Relaxed structures from a DFT study of P on O's site in HfZrO4 (P-1)

They can include metastable forms and reference structures, such as a clean host or a free molecule. Learned potentials proposed many of the starting structures, and made any amorphous part.

A periodic cell (Hf24O95PZr24, charge +7), relaxed in r2SCAN with forces of up to 0.14 eV/Å left:
144
Lattice="4.2063 -10.4216 -5.2528 -4.2767 -10.3946 5.2606 -6.9153 -0.0147 -10.4522" pbc="T T T"
Zr -3.613 -10.637 -14.18
O -2.273 -9.066 -13.032
O -4.258 -11.248 -12.251
O -4.27 -6.011 -12.201
Zr -0.968 -10.29 -11.911
Hf -3.188 -12.821 -11.526
Hf -3.124 -7.588 -11.536
O -4.9 -13.864 -11.262
O -4.823 -8.656 -11.268
O -1.586 -11.711 -10.558
O -6.684 -6.474 -10.556
O -6.706 -1.283 -10.56
O -6.716 -16.895 -10.529
O -6.692 -11.676 -10.541
O -2.045 -9.162 -10.368
O -3.871 -6.925 -9.656
O -3.911 -12.156 -9.634
Hf -5.759 -18.233 -9.351
Hf -5.609 -13.234 -9.378
Hf -5.584 -7.976 -9.403
Hf -0.498 -8.018 -9.385
Hf -5.79 -2.875 -9.305
Zr -7.794 -10.533 -9.007
Zr -2.717 -15.852 -8.92
Zr -7.912 -15.796 -8.908
Zr -2.681 -10.654 -8.934
Zr -7.883 -5.423 -8.942
Zr -2.679 -5.431 -8.911
O -4.45 -14.793 -8.681
O 0.616 -9.559 -8.698
O -4.447 -9.538 -8.647
O -4.365 -4.149 -8.622
O -1.118 -6.59 -7.951
O -6.198 -6.475 -7.969
O -6.315 -16.938 -7.928
O -1.148 -11.789 -7.936
O -6.385 -11.738 -7.883
O -6.184 -1.373 -7.942
O -6.767 -8.966 -7.759
O -6.699 -14.272 -7.74
O -1.642 -14.294 -7.725
O -1.672 -9.067 -7.717
O -6.772 -3.855 -7.721
O -3.436 -16.529 -7.023
O -3.477 -11.326 -7.021
O 1.711 -11.251 -7.039
O -8.553 -6.059 -6.981
O -3.441 -6.107 -7.028
Zr -5.102 -10.209 -6.848
Zr -5.113 -15.439 -6.732
Zr -0.053 -10.188 -6.738
Zr -5.094 -4.918 -6.737
O -8.415 -11.042 -6.383
Hf -7.24 -7.376 -6.417
Hf -2.27 -18.017 -6.266
Hf -7.255 -12.999 -6.33
Hf -2.238 -12.825 -6.297
Hf -2.235 -7.596 -6.322
O -3.965 -19.187 -6.131
O -4.002 -13.866 -6.021
O 1.123 -13.867 -6.027
O -9.014 -8.724 -6.048
O 1.138 -8.656 -6.041
O -3.907 -3.499 -5.961
O -9.06 -13.665 -5.875
O -4.133 -8.665 -5.935
P -8.179 -9.861 -5.45
O -5.819 -16.911 -5.319
O -0.688 -16.908 -5.302
O -0.696 -11.688 -5.328
O -6.714 -9.364 -5.284
O -5.78 -6.508 -5.298
O -0.684 -6.478 -5.344
O -6.31 -14.368 -5.12
O -1.188 -14.339 -5.106
O -6.048 -11.785 -5.099
O -1.188 -9.124 -5.116
O -6.264 -3.939 -5.103
O -1.112 -3.917 -5.098
O -3.029 -1.716 -4.452
O -3.042 -17.379 -4.43
O 2.135 -12.163 -4.406
O -3.024 -12.136 -4.4
O -8.11 -7.078 -4.382
O -2.917 -6.939 -4.372
O 2.137 -6.923 -4.42
Hf -4.658 -13.285 -4.108
Hf 0.38 -13.208 -4.127
Hf 0.396 -8.002 -4.141
Hf -4.71 -2.85 -4.088
O -8.648 -10.115 -4.022
Hf -4.538 -7.908 -4.045
Zr -1.818 -15.846 -3.701
Zr -1.795 -10.623 -3.695
Zr -1.75 -5.367 -3.653
O -3.559 -14.783 -3.411
O 1.541 -14.742 -3.434
Zr -6.559 -10.674 -3.351
O -3.552 -9.544 -3.356
O 1.627 -9.499 -3.446
O -3.507 -4.318 -3.382
O -0.242 -16.967 -2.69
O -0.207 -11.746 -2.717
O -5.329 -6.559 -2.667
O -0.164 -6.501 -2.705
O -5.18 -11.843 -2.558
O -0.868 -19.422 -2.525
O -5.861 -14.271 -2.468
O -0.753 -14.236 -2.488
O -5.817 -9.049 -2.498
O -0.695 -9.014 -2.515
O -0.681 -3.813 -2.478
O -7.695 -11.411 -1.908
O -2.551 -16.455 -1.778
O -2.501 -6.07 -1.757
O -2.445 -11.242 -1.704
Zr -4.268 -15.389 -1.476
Zr 0.805 -15.36 -1.531
Zr 0.89 -10.176 -1.545
Zr -4.247 -4.986 -1.475
Zr 0.901 -4.957 -1.505
Zr -4.114 -10.186 -1.373
Hf -1.458 -17.964 -1.061
Hf -1.312 -7.56 -1.089
Hf -1.415 -2.389 -1.074
Hf -6.454 -12.879 -0.975
Hf -1.335 -12.802 -1.047
O -3.073 -13.841 -0.746
O -3.006 -8.653 -0.717
O -4.937 -11.672 -0.031
O -0.26 -19.492 0.071
O -0.283 -14.323 0.128
O -5.363 -9.115 0.134
O -0.23 -9.116 0.085
O -0.254 -3.928 0.12
O -2.067 -6.97 0.866
O -2.084 -12.095 0.95
Hf -3.815 -13.174 1.12
Hf -3.817 -7.972 1.129
Zr -6.161 -10.596 1.498
O -2.644 -14.654 1.897
O -2.671 -9.566 1.936
O -4.52 -11.724 2.531
Zr -3.734 -10.213 3.624

A periodic cell (Hf24O95PZr24, charge +6, atomic moments summing to 0.6 μB), relaxed in r2SCAN:
144
Lattice="4.2063 -10.4216 -5.2528 -4.2767 -10.3946 5.2606 -6.9153 -0.0147 -10.4522" pbc="T T T"
Zr -3.634 -10.63 -14.183
O -2.383 -9.049 -12.992
O -4.288 -11.26 -12.26
O -4.29 -6.019 -12.208
Zr -0.976 -10.268 -11.959
Hf -3.198 -12.813 -11.531
Hf -3.143 -7.588 -11.533
O -4.902 -13.878 -11.251
O -4.847 -8.656 -11.261
O -1.599 -11.699 -10.587
O -6.7 -6.473 -10.558
O -6.716 -1.279 -10.558
O -6.739 -16.899 -10.546
O -6.704 -11.672 -10.547
O -2.051 -9.151 -10.367
O -3.952 -17.392 -9.682
O -3.925 -12.151 -9.644
O -3.888 -6.928 -9.643
Hf -5.624 -13.229 -9.371
Hf -5.596 -7.986 -9.385
Hf -0.506 -8.021 -9.388
Hf -5.756 -18.257 -9.34
Hf -5.795 -2.882 -9.309
Zr -7.808 -10.526 -9.003
Zr -7.915 -15.803 -8.909
Zr -2.735 -15.845 -8.933
Zr -2.701 -10.643 -8.944
Zr -7.893 -5.435 -8.941
Zr -2.691 -5.431 -8.91
O -4.457 -14.758 -8.659
O 0.629 -9.537 -8.686
O -4.464 -9.549 -8.649
O -4.383 -4.165 -8.618
O -1.157 -11.779 -7.954
O -6.232 -6.49 -7.961
O -6.203 -1.362 -7.969
O -6.321 -16.933 -7.926
O -6.415 -11.736 -7.889
O -1.129 -6.592 -7.95
O -6.719 -14.26 -7.719
O -1.645 -14.283 -7.727
O -1.677 -9.067 -7.721
O -6.769 -8.988 -7.748
O -6.784 -3.853 -7.718
O 1.687 -11.268 -7.055
O -3.461 -16.543 -7.043
O -3.482 -11.326 -7.027
O -8.602 -6.102 -7.018
O -3.453 -6.108 -7.027
Zr -5.128 -10.221 -6.812
Zr -5.127 -15.43 -6.73
Zr -0.063 -10.184 -6.745
Zr -5.117 -4.934 -6.736
Hf -7.293 -7.417 -6.397
Hf -2.282 -18.015 -6.284
Hf -7.259 -12.965 -6.31
Hf -2.247 -12.819 -6.306
O -8.464 -11.061 -6.309
Hf -2.255 -7.602 -6.321
O -3.976 -19.19 -6.117
O -3.985 -13.891 -6.013
O -8.98 -8.805 -5.972
O -4.122 -8.668 -5.953
O 1.133 -8.664 -6.034
O -3.915 -3.516 -5.96
O -9.064 -13.686 -5.872
O -5.839 -16.895 -5.314
O -0.704 -16.91 -5.318
O -0.7 -11.685 -5.339
O -5.802 -6.51 -5.313
O -0.706 -6.479 -5.343
O -5.906 -11.761 -5.182
P -8.154 -9.948 -5.239
O -6.681 -9.276 -5.22
O -6.319 -14.339 -5.099
O -1.189 -14.341 -5.107
O -1.198 -9.124 -5.117
O -6.274 -3.93 -5.106
O -1.122 -3.912 -5.093
O -3.048 -1.691 -4.476
O -3.056 -17.37 -4.443
O -3.006 -12.15 -4.398
O 2.115 -12.153 -4.417
O -2.955 -6.939 -4.374
O 2.117 -6.915 -4.424
Hf -4.656 -13.282 -4.109
Hf 0.369 -13.21 -4.128
Hf 0.383 -8 -4.143
Hf -4.586 -7.925 -4.064
Hf -4.719 -2.838 -4.101
O -8.753 -9.698 -3.784
Zr -1.832 -15.847 -3.707
Zr -1.807 -10.624 -3.7
Zr -1.771 -5.373 -3.663
O -3.563 -14.783 -3.402
O 1.537 -14.731 -3.428
Zr -6.579 -10.691 -3.392
O -3.574 -9.553 -3.378
O 1.601 -9.498 -3.444
O -3.512 -4.297 -3.381
O -0.259 -16.966 -2.704
O -0.222 -11.745 -2.721
O -5.347 -6.552 -2.684
O -0.182 -6.5 -2.711
O -5.188 -11.865 -2.571
O -0.854 -19.423 -2.517
O -5.872 -14.284 -2.461
O -0.762 -14.238 -2.481
O -5.832 -9.047 -2.491
O -0.714 -9.013 -2.514
O -0.692 -3.806 -2.481
O -7.73 -11.457 -1.964
O -2.567 -16.467 -1.781
O -2.521 -6.069 -1.772
O -2.467 -11.244 -1.716
Zr -4.279 -15.389 -1.473
Zr 0.797 -15.361 -1.526
Zr 0.871 -10.172 -1.542
Zr -4.261 -4.978 -1.481
Zr 0.891 -4.952 -1.504
Zr -4.147 -10.184 -1.392
Hf -1.461 -17.966 -1.065
Hf -1.33 -7.555 -1.094
Hf -1.419 -2.381 -1.078
Hf -6.472 -12.874 -0.987
Hf -1.351 -12.796 -1.047
O -3.084 -3.453 -0.77
O -3.082 -13.845 -0.74
O -3.023 -8.66 -0.732
O -4.947 -11.671 -0.033
O -0.279 -19.491 0.078
O -0.293 -14.318 0.137
O -5.378 -9.115 0.137
O -0.251 -9.108 0.089
O -0.269 -3.925 0.12
O -2.097 -6.956 0.837
O -2.099 -12.087 0.941
Hf -3.826 -13.171 1.127
Hf -3.833 -7.98 1.12
Zr -6.153 -10.596 1.508
O -2.65 -14.652 1.897
O -2.665 -9.543 1.937
O -4.509 -11.71 2.539
Zr -3.686 -10.195 3.653

A periodic cell (Hf24O95PZr24, charge -3), relaxed in r2SCAN with forces of up to 0.16 eV/Å left:
144
Lattice="4.2063 -10.4216 -5.2528 -4.2767 -10.3946 5.2606 -6.9153 -0.0147 -10.4522" pbc="T T T"
Zr -3.507 -10.644 -14.187
O -2.597 -9.022 -12.992
O -4.302 -11.322 -12.263
O -4.345 -6.102 -12.259
Zr -0.871 -10.124 -12.13
Hf -3.132 -7.595 -11.555
Hf -3.119 -12.815 -11.548
O -4.854 -8.685 -11.255
O -4.841 -13.92 -11.237
O -6.71 -11.699 -10.566
O -1.579 -11.724 -10.57
O -6.687 -6.514 -10.57
O -6.666 -1.34 -10.573
O -2.061 -9.121 -10.376
O -4.291 -16.8 -10.039
O -3.915 -12.128 -9.675
O -3.897 -6.946 -9.65
Hf -5.839 -18.366 -9.443
Hf -0.469 -8.071 -9.354
Hf -5.607 -8.045 -9.351
Hf -5.584 -2.857 -9.362
Hf -5.612 -13.227 -9.343
Zr -2.679 -10.649 -8.979
Zr -7.808 -5.475 -8.961
Zr -2.83 -15.947 -8.92
Zr -7.902 -15.819 -8.929
Zr -7.847 -10.626 -8.921
Zr -2.693 -5.453 -8.929
O -4.423 -9.539 -8.666
O 0.74 -9.518 -8.559
O -4.417 -4.352 -8.634
O -4.423 -14.623 -8.539
O -6.345 -16.902 -7.957
O -6.26 -11.756 -7.956
O -1.106 -11.771 -7.972
O -6.222 -6.572 -7.943
O -1.117 -6.569 -7.948
O -6.215 -1.434 -7.927
O -1.615 -14.252 -7.724
O -6.793 -14.241 -7.701
O -6.756 -9.054 -7.717
O -1.608 -9.076 -7.739
O -6.734 -3.901 -7.702
O -8.609 -6.237 -7.219
O -8.564 -11.283 -6.992
O -3.406 -11.314 -7.045
O 1.694 -11.322 -7.036
O -3.424 -6.109 -7.012
O -3.427 -16.394 -6.922
Zr -5.136 -10.207 -6.756
Zr -5.189 -15.37 -6.712
Zr -0.031 -10.212 -6.737
Zr -5.167 -5.024 -6.715
Hf -2.34 -18.08 -6.363
Hf -7.405 -12.797 -6.297
Hf -2.256 -12.821 -6.318
Hf -2.234 -7.61 -6.31
Hf -7.446 -7.603 -6.234
O -9.112 -13.904 -6.004
O -3.979 -13.866 -5.986
O -3.907 -8.699 -6.039
O 1.127 -8.671 -6.036
O -9.178 -8.628 -6.033
O -3.943 -3.501 -6.022
O -3.873 -19.282 -5.741
O -5.798 -11.751 -5.358
O -5.831 -16.911 -5.318
O -0.677 -11.728 -5.347
O -5.859 -6.554 -5.308
O -0.675 -6.488 -5.34
O -6.156 -9.219 -5.178
O -6.307 -14.359 -5.079
O -1.163 -14.361 -5.105
O -1.146 -9.156 -5.115
O -6.262 -3.973 -5.082
O -1.131 -3.931 -5.119
O -3.051 -17.343 -4.415
O -8.157 -12.184 -4.424
O -3 -12.162 -4.416
O 2.139 -12.167 -4.44
O -2.997 -6.948 -4.427
O 2.1 -6.94 -4.434
O -2.997 -1.724 -4.444
Hf 0.437 -13.262 -4.141
Hf -4.722 -13.234 -4.12
Hf -4.7 -8.057 -4.113
Hf 0.431 -8.05 -4.135
Hf -4.718 -2.834 -4.133
Zr -1.837 -15.866 -3.729
Zr -6.904 -10.697 -3.689
Zr -1.778 -10.668 -3.712
Zr -1.806 -5.437 -3.71
O -3.557 -14.727 -3.401
O 1.609 -14.738 -3.419
O -3.442 -9.552 -3.444
O 1.602 -9.55 -3.442
O -3.507 -4.313 -3.422
P -7.957 -8.499 -3.174
O -0.275 -16.99 -2.767
O -5.31 -11.799 -2.683
O -0.182 -11.807 -2.73
O -0.219 -6.572 -2.732
O -5.298 -6.534 -2.732
O -0.766 -19.474 -2.515
O -5.882 -14.271 -2.466
O -0.695 -14.301 -2.466
O -0.694 -9.076 -2.496
O -0.713 -3.853 -2.502
O -5.577 -9.095 -2.424
O -2.599 -16.501 -1.814
O -7.699 -11.341 -1.846
O -2.477 -11.343 -1.805
O -2.528 -6.106 -1.82
Zr -4.291 -15.384 -1.496
Zr 0.928 -15.436 -1.498
Zr -4.185 -10.226 -1.473
Zr 0.905 -10.2 -1.532
Zr -4.287 -5.017 -1.523
Zr 0.867 -4.984 -1.523
Hf -1.439 -18.014 -1.13
Hf -6.516 -12.794 -1.062
Hf -1.32 -12.833 -1.074
Hf -1.343 -7.601 -1.099
Hf -1.347 -2.397 -1.072
O -3.062 -13.895 -0.771
O -3.009 -8.718 -0.776
O -3.041 -3.504 -0.78
O 0.033 -16.857 -0.175
O -4.929 -11.709 -0.082
O -4.922 -6.51 -0.118
O -0.456 -19.53 0.042
O -0.25 -9.13 0.123
O -0.239 -3.939 0.104
O -0.251 -14.32 0.152
O -5.352 -9.151 0.159
O -2.127 -6.915 0.731
O -2.125 -12.138 0.82
Hf -3.851 -13.205 1.107
Hf -3.828 -8.021 1.093
Zr -6.065 -10.618 1.553
O -2.693 -14.71 1.83
O -2.648 -9.515 1.83
O -4.481 -11.755 2.523
Zr -3.396 -10.179 3.769

A periodic cell (Hf24O95PZr24, charge -2, atomic moments summing to 0.7 μB), relaxed in r2SCAN with forces of up to 0.18 eV/Å left:
144
Lattice="4.2063 -10.4216 -5.2528 -4.2767 -10.3946 5.2606 -6.9153 -0.0147 -10.4522" pbc="T T T"
Zr -3.571 -10.658 -14.183
O -2.538 -9.049 -13.021
O -4.308 -11.321 -12.266
O -4.338 -6.097 -12.254
Zr -0.858 -10.141 -12.056
Hf -3.131 -7.601 -11.562
Hf -3.12 -12.809 -11.547
O -4.842 -8.691 -11.261
O -4.833 -13.92 -11.234
O -6.709 -11.695 -10.562
O -1.577 -11.724 -10.569
O -6.685 -6.502 -10.567
O -6.676 -1.299 -10.568
O -2.053 -9.121 -10.375
O -4.284 -16.816 -10.027
O -3.914 -12.122 -9.678
O -3.893 -6.942 -9.662
Hf -5.836 -18.303 -9.443
Hf -5.6 -8.038 -9.353
Hf -5.578 -2.836 -9.36
Hf -5.61 -13.225 -9.341
Hf -0.468 -8.065 -9.341
Zr -2.683 -10.649 -8.966
Zr -7.807 -5.465 -8.96
Zr -2.82 -15.928 -8.93
Zr -7.909 -15.802 -8.925
Zr -7.843 -10.626 -8.925
Zr -2.693 -5.448 -8.932
O -4.418 -9.53 -8.659
O -4.409 -4.329 -8.632
O -4.42 -14.621 -8.54
O 0.749 -9.499 -8.532
O -6.346 -16.897 -7.958
O -1.106 -11.77 -7.969
O -6.258 -11.749 -7.953
O -6.213 -1.386 -7.951
O -6.223 -6.562 -7.946
O -1.119 -6.566 -7.947
O -1.615 -14.256 -7.725
O -6.789 -14.235 -7.698
O -1.606 -9.075 -7.734
O -6.751 -9.047 -7.716
O -6.724 -3.876 -7.701
O -8.616 -6.246 -7.219
O -8.575 -11.294 -7.017
O -3.41 -11.317 -7.044
O 1.697 -11.323 -7.03
O -3.43 -6.111 -7.02
O -3.437 -16.417 -6.945
Zr -5.185 -15.367 -6.709
Zr -5.135 -10.201 -6.75
Zr -0.029 -10.211 -6.728
Zr -5.16 -5.015 -6.717
Hf -2.346 -18.09 -6.361
Hf -7.4 -12.784 -6.297
Hf -2.254 -12.821 -6.317
Hf -7.433 -7.6 -6.256
Hf -2.236 -7.606 -6.309
O -9.104 -13.89 -5.991
O -3.969 -13.879 -5.979
O -9.141 -8.681 -5.981
O -3.907 -8.699 -6.035
O 1.151 -8.689 -6.01
O -3.937 -3.509 -6.011
O -3.851 -19.319 -5.704
O -5.789 -11.751 -5.352
O -5.832 -16.914 -5.326
O -0.676 -11.73 -5.344
O -5.87 -6.555 -5.312
O -0.668 -6.492 -5.336
O -6.158 -9.217 -5.165
O -6.306 -14.353 -5.077
O -1.162 -14.365 -5.106
O -1.14 -9.152 -5.112
O -6.262 -3.968 -5.082
O -1.126 -3.933 -5.114
O -3.058 -17.336 -4.426
O -2.996 -12.162 -4.417
O 2.127 -12.166 -4.436
O -8.17 -12.123 -4.43
O -2.998 -6.941 -4.43
O 2.113 -6.944 -4.425
O -2.997 -1.721 -4.435
Hf 0.421 -13.266 -4.139
Hf -4.712 -13.241 -4.115
Hf -4.692 -8.06 -4.111
Hf 0.424 -8.038 -4.13
Hf -4.713 -2.837 -4.126
Zr -1.838 -15.87 -3.731
Zr -6.86 -10.711 -3.673
Zr -1.779 -10.667 -3.71
Zr -1.804 -5.436 -3.706
O -3.549 -14.729 -3.392
O 1.614 -14.727 -3.414
O 1.598 -9.551 -3.437
O -3.44 -9.548 -3.438
O -3.507 -4.315 -3.416
P -7.997 -8.552 -3.146
O -0.277 -16.985 -2.768
O -5.29 -11.805 -2.673
O -0.18 -11.803 -2.727
O -0.214 -6.562 -2.727
O -5.319 -6.546 -2.738
O -0.759 -19.47 -2.498
O -5.878 -14.273 -2.462
O -0.696 -14.299 -2.47
O -0.689 -9.07 -2.493
O -0.711 -3.847 -2.496
O -5.58 -9.105 -2.417
O -2.599 -16.517 -1.813
O -7.69 -11.356 -1.832
O -2.474 -11.338 -1.804
O -2.533 -6.109 -1.824
Zr -4.288 -15.385 -1.492
Zr 0.926 -15.421 -1.507
Zr -4.179 -10.225 -1.462
Zr 0.888 -10.197 -1.519
Zr -4.286 -5.02 -1.522
Zr 0.874 -4.973 -1.513
Hf -1.443 -18.011 -1.121
Hf -6.508 -12.802 -1.05
Hf -1.323 -12.831 -1.074
Hf -1.342 -7.592 -1.097
Hf -1.349 -2.399 -1.074
O -3.058 -13.9 -0.765
O -3.003 -8.714 -0.772
O -3.04 -3.507 -0.777
O 0.038 -16.846 -0.18
O -4.928 -11.709 -0.075
O -4.927 -6.515 -0.124
O -0.382 -19.537 0.078
O -0.242 -9.122 0.123
O -0.232 -3.92 0.112
O -0.247 -14.314 0.151
O -5.344 -9.149 0.169
O -2.127 -6.899 0.727
O -2.128 -12.127 0.812
Hf -3.85 -13.198 1.107
Hf -3.825 -8.008 1.09
Zr -6.072 -10.614 1.556
O -2.688 -14.699 1.841
O -2.641 -9.499 1.833
O -4.481 -11.748 2.522
Zr -3.396 -10.174 3.737

A periodic cell (Hf12O47PZr12, charge +7), relaxed in HSE06 with forces of up to 0.12 eV/Å left:
72
Lattice="-6.0065 5.1987 -5.2178 -6.0416 -5.2094 -5.2139 -3.3502 0.0228 10.493" pbc="T T T"
O -8.566 -1.02 -7.228
Zr -10.302 0.078 -6.69
Hf -7.382 -2.45 -6.253
Hf -7.433 2.796 -6.318
O -9.066 1.616 -6.13
O -10.945 -1.294 -5.318
O -6.22 -3.914 -5.17
O -11.373 1.231 -5.138
O -6.256 1.241 -5.134
O -8.162 -1.672 -4.488
O -8.089 3.453 -4.449
Hf -9.809 2.416 -4.18
Hf -9.817 -2.843 -4.136
Hf -4.794 -2.644 -4.116
Hf -4.891 2.324 -4.09
Zr -6.962 -0.232 -3.707
Zr -11.972 -0.115 -3.728
O -8.658 0.875 -3.396
O -5.395 -1.329 -2.706
O -5.3 3.811 -2.716
O -5.604 -3.891 -2.56
O -10.571 -1.331 -2.649
O -5.898 1.32 -2.492
O -10.961 1.407 -2.535
O -2.548 -0.878 -1.856
O -7.718 -0.958 -1.82
O -7.572 4.294 -1.792
Zr -9.315 0.176 -1.611
Zr -4.242 0.219 -1.514
Hf -6.445 -2.411 -1.076
O -12.614 -0.648 -1.15
Hf -6.476 2.753 -1.057
O -3.038 1.683 -0.766
O -8.134 -3.525 -0.715
O -8.315 1.716 -0.678
P -12.38 0.536 -0.217
O -4.897 -1.291 -0.134
O -10.909 1.017 -0.054
O -5.375 1.263 0.108
O -10.212 -1.403 0.153
O -7.187 -1.755 0.842
O -7.103 3.463 0.982
Hf -8.857 -2.891 1.126
O -12.838 0.284 1.21
Hf -8.764 2.497 1.174
Zr -6.019 -0.203 1.48
Zr -0.873 -0.226 1.509
Zr -10.743 -0.269 1.863
O -7.726 0.881 1.909
O -2.489 0.945 1.851
O -7.755 -4.439 1.959
O -4.389 -1.291 2.453
O -9.617 3.875 2.535
O -10.164 -3.851 2.706
O -9.371 -1.405 2.708
O -4.837 1.325 2.685
O -9.996 1.359 2.732
O -6.638 -0.752 3.524
Zr -8.823 -5.042 3.646
Zr -3.227 0.201 3.687
Zr -8.317 0.292 3.829
Hf -5.415 -2.199 4.024
Hf -5.39 2.612 4.112
O -7.207 -3.521 4.402
O -7.215 1.944 4.569
O -3.962 -1.328 5.135
O -9.155 3.937 5.145
O -9.106 -1.252 5.216
O -4.449 1.208 5.305
O -6.305 -1.856 6.056
Zr -5.246 -0.227 6.731
O -6.897 0.952 7.031

A periodic cell (Hf12O47PZr12, charge +6, net moment 1 μB), relaxed in HSE06 with forces of up to 0.24 eV/Å left:
72
Lattice="-6.0065 5.1987 -5.2178 -6.0416 -5.2094 -5.2139 -3.3502 0.0228 10.493" pbc="T T T"
O -8.589 -1.078 -7.291
Zr -10.29 0.102 -6.748
Hf -7.379 -2.455 -6.277
Hf -7.418 2.791 -6.332
O -9.049 1.6 -6.124
O -10.94 -1.288 -5.357
O -6.229 -3.919 -5.169
O -11.354 1.235 -5.145
O -6.25 1.239 -5.129
O -8.18 -1.666 -4.512
O -8.094 3.457 -4.465
Hf -9.804 2.402 -4.174
Hf -9.827 -2.844 -4.146
Hf -4.785 -2.667 -4.118
Hf -4.875 2.317 -4.096
Zr -11.967 -0.116 -3.752
Zr -6.972 -0.24 -3.714
O -8.652 0.875 -3.39
O -10.596 -1.332 -2.667
O -5.392 -1.323 -2.715
O -5.308 3.826 -2.749
O -5.691 -3.877 -2.531
O -5.886 1.323 -2.495
O -10.952 1.382 -2.531
O -2.559 -0.91 -1.878
O -7.726 -0.972 -1.839
O -7.596 4.273 -1.814
Zr -9.332 0.168 -1.582
Zr -4.241 0.214 -1.52
Hf -6.45 -2.413 -1.086
O -12.655 -0.675 -1.073
Hf -6.477 2.759 -1.065
O -3.025 1.656 -0.755
O -8.116 -3.564 -0.714
O -8.297 1.706 -0.691
O -4.891 -1.292 -0.139
P -12.345 0.445 -0.01
O -10.868 1.101 0.004
O -10.07 -1.387 0.06
O -5.375 1.264 0.106
O -7.173 -1.766 0.832
O -7.119 3.469 0.955
Hf -8.842 -2.896 1.12
Hf -8.784 2.48 1.162
O -12.917 0.7 1.448
Zr -6.018 -0.216 1.481
Zr -0.892 -0.225 1.501
Zr -10.75 -0.292 1.815
O -2.518 0.939 1.848
O -7.728 0.877 1.89
O -7.726 -4.43 1.962
O -4.403 -1.311 2.459
O -9.595 3.878 2.535
O -10.133 -3.863 2.713
O -9.365 -1.434 2.676
O -4.853 1.331 2.7
O -9.995 1.356 2.737
O -6.673 -0.797 3.474
Zr -8.763 -5.035 3.668
Zr -3.248 0.192 3.687
Zr -8.335 0.273 3.811
Hf -5.454 -2.238 4.042
Hf -5.39 2.642 4.126
O -7.164 -3.61 4.475
O -7.206 1.901 4.565
O -3.975 -1.326 5.129
O -9.152 3.934 5.144
O -9.129 -1.26 5.187
O -4.448 1.232 5.317
O -6.352 -1.744 5.999
Zr -5.225 -0.22 6.735
O -6.867 0.986 7.059

A periodic cell (Hf12O47PZr12, charge +4, net moment 1 μB), relaxed in HSE06 with forces of up to 0.23 eV/Å left:
72
Lattice="-6.0065 5.1987 -5.2178 -6.0416 -5.2094 -5.2139 -3.3502 0.0228 10.493" pbc="T T T"
O -8.606 -1.065 -7.315
Zr -10.261 0.16 -6.783
Hf -7.372 -2.386 -6.324
Hf -7.434 2.787 -6.329
O -9.038 1.588 -6.005
O -10.904 -1.277 -5.362
O -6.228 -3.93 -5.183
O -11.383 1.249 -5.092
O -6.246 1.216 -5.101
O -8.167 -1.645 -4.535
O -8.128 3.476 -4.462
Hf -9.808 -2.833 -4.165
Hf -4.752 -2.754 -4.088
Hf -4.865 2.307 -4.109
Hf -9.804 2.363 -4.128
Zr -6.965 -0.253 -3.687
Zr -11.999 -0.159 -3.704
O -8.618 0.9 -3.332
O -5.301 3.852 -2.8
O -10.526 -1.367 -2.707
O -5.371 -1.343 -2.713
O -5.778 -3.878 -2.511
O -10.932 1.326 -2.451
O -5.841 1.33 -2.486
O -2.566 -0.927 -1.898
O -7.719 -0.975 -1.832
O -7.596 4.28 -1.84
O -12.717 -0.784 -1.498
Zr -9.328 0.214 -1.486
Zr -4.234 0.22 -1.509
Hf -6.462 -2.407 -1.07
Hf -6.43 2.802 -1.064
O -2.997 1.661 -0.777
O -8.154 -3.536 -0.719
O -8.111 1.69 -0.723
O -4.895 -1.295 -0.119
O -10.142 -1.349 0.012
P -12.741 -0.033 -0.005
O -5.339 1.262 0.119
O -10.403 1.296 0.164
O -7.232 -1.704 0.797
O -7.151 3.524 0.879
Hf -8.901 -2.832 1.11
Hf -8.826 2.413 1.119
Zr -6.002 -0.249 1.507
Zr -0.906 -0.224 1.476
Zr -10.867 -0.111 1.705
O -2.528 0.938 1.836
O -12.794 0.951 1.813
O -7.664 0.92 1.927
O -7.747 -4.32 1.952
O -4.414 -1.36 2.498
O -9.618 3.883 2.48
O -9.448 -1.329 2.604
O -10.154 -3.821 2.694
O -4.851 1.295 2.696
O -9.955 1.36 2.809
O -6.715 -0.92 3.445
Zr -8.793 -5.033 3.606
Zr -3.249 0.186 3.694
Zr -8.343 0.227 3.805
Hf -5.44 -2.341 4.14
Hf -5.403 2.644 4.055
O -7.107 -3.784 4.596
O -7.188 1.864 4.586
O -3.973 -1.268 5.112
O -9.216 3.892 5.092
O -9.117 -1.286 5.166
O -4.471 1.264 5.313
O -6.378 -1.698 5.961
Zr -5.232 -0.212 6.702
O -6.855 0.994 7.073
